Simulation summary

- Ba<sub>2</sub>AuO<sub>4</sub>(0 0 1) surface (I4/mmm, tetragonal), t<sub>film</sub> = 12.9 Å: HSE06 hybrid DFT (remark: doubtful) work function 3.1 eV
- Fe<sub>2</sub>NiTe<sub>2</sub>, cobalt at the iron position (Co<sub>Fe</sub>) in a sheet, 1 of 8 replaced: HSE06 hybrid DFT (remark: doubtful) work function 4.4 eV
- NiGe4 (P4/nbm), (001) surface, 10.4 Å film: HSE06 hybrid DFT work function 4.5 eV
- 2H-niobium(IV) telluride, nanosheet, 3 monolayers: r2SCAN+rVV10 work function 5.3 eV
- tantalum digermanide (TaGe<sub>2</sub>) (P6<sub>2</sub>22, hexagonal), (11-20) surface plane, t<sub>film</sub> = 6.6 Å: r2SCAN meta-GGA work function 4.2 eV
- Ir<sub>2</sub>Co<sub>5</sub>(11-20) surface (R-3m, rhombohedral), t<sub>film</sub> = 6.5 Å: optB88-vdW work function 4.5 eV
- VPd6Cu5 (Cmmm), (010) surface, 11.7 Å film: optPBE-vdW work function 4.9 eV
- Sc<sub>6</sub>Ru<sub>5</sub>Sn(0 0 1) surface (Immm, orthorhombic), t<sub>film</sub> = 20.3 Å: DFT (PBEsol) work function 4.0 eV
- Ti2IrSi2 (P4/mbm), (100) surface, 12.2 Å film: r2SCAN+rVV10 work function 4.3 eV
- BaZnAl<sub>3</sub>, thin (100)-oriented layer, thickness of about 13 Å, with substitution of the outermost Zn by Cd: r2SCAN meta-GGA work function 3.6 eV
- YTe2 (P4/nmm), (100) surface, 11.0 Å film: r2SCAN meta-GGA work function 5.5 eV
- tantalum(IV) telluride (TaTe<sub>2</sub>) (R3m, rhombohedral), nanosheet, 3 monolayers: HSE06+D3(BJ) work function 5.1 eV
- Hf5AlPb2, (101) film, about 7 Å thick, with Sn for the outermost Pb: r2SCAN meta-GGA work function 3.7 eV
- BiSb3SeTe5, neutral Sb vacancy (site 3 of 3) in a sheet, 20-atom cell: r2SCAN meta-GGA (remark: doubtful) work function 4.4 eV
- Hf2CN (P4/nmm), (110) surface, 9.1 Å film: mBEEF (remark: doubtful) work function 2.9 eV
- BaNiGe (Pnma), (100) surface, 8.8 Å film: DFT (PBEsol) work function 2.9 eV